KHg2Tl2 (I4/mmm) by PBEsol with the coupling to phonons, with spin-orbit coupling -> electronic specific heat coefficient γ including spin-orbit coupling 14.12 mJ/(mol K²)